Simulation summary

Calculations on Al4AsPSb2 in Cm, no. 8 (+1.5% uniaxial strain along [001]) with DFT-r2SCAN yield a volume per atom of 25.5 Å3/atom.
Calculations on ScAuAl in P-62c (+1.6% biaxial strain in the (10-10) plane) with SG4 yield a volume per atom of 18.4 Å3/atom.